{"formula": "Fr2InBr5", "sg": "I4mm, no. 107", "xc": "r2SCAN+rVV10", "E_above_hull [meV per atom]": 35, "crystal density [g/cm³]": 4.84, "formation energy with SOC [eV atom⁻¹]": -1.533}
{"formula": "Tl2NbBr2Cl4", "sg": "C2/m, no. 12", "xc": "r2SCAN+rVV10", "E_above_hull [meV per atom]": 0.0, "cohesion energy [eV atom⁻¹]": 3.53, "crystal density [g/cm³]": 5.32, "formation energy with SOC [eV atom⁻¹]": -1.298}